First-principles data

| Compound | Functional | Remark | log10 k at 100 °C (high-pressure limit, k in cm³ molecule⁻¹ s⁻¹) | log10 k at 200 °C (high-pressure limit, k in cm³ molecule⁻¹ s⁻¹) | log10 k at 300 °C (high-pressure limit, k in cm³ molecule⁻¹ s⁻¹) | log10 k at 400 °C (high-pressure limit, k in cm³ molecule⁻¹ s⁻¹) |
|---|---|---|---|---|---|---|
| metathesis reaction SiHF3 + SiH4 → SiH2F2 + SiH3F in the gas phase | transition-state theory with Eckart tunneling on ωB97M-V//ωB97X-D3(BJ) | not checked against measurements | -37.4 | -32.2 | -28.7 | -26.3 |
| metathesis reaction SiF4 + SiCl4 → SiClF3 + SiCl3F in the gas phase | transition-state theory with Eckart tunneling on r2SCAN-D4//ωB97X-D3(BJ) | not checked against measurements | -37.8 | -32.8 | -29.5 | -27.2 |